formula; symmetry; functional; result
Co9HfSc2; R-3m, #166; DFT (r2SCAN); "plasma frequency 3.15 eV; rms Fermi velocity 2.11 ×10⁵ m/s; resistivity times mean free path 14.3 ×10⁻¹⁶ Ω m²; lowest plasma frequency 2.94 eV; highest plasma frequency 3.52 eV; resistivity times mean free path along best axis 13.5 ×10⁻¹⁶ Ω m²"
Na2Mg2(C2O4)3·2H2O; P21/c; r2SCAN+rVV10; "gap slope with pressure -13.0 meV/GPa; theoretical gap slope with log volume 0.34 eV; theoretical least direct gap slope with log volume 0.39 eV; hydrostatic bulk modulus 26.3 GPa"
In7AgLa2; P4mm, #99; DFT (r2SCAN); density 7.39 g/cm³
Ga2ScBr5; C2/c, #15; r2SCAN+rVV10 shifted to the HSE06 gap; "refractive index at 589 nm (at 14° from a) 2.33; refractive index at 589 nm (at 50° from c) 2.40; refractive index at 589 nm (along b) 2.40"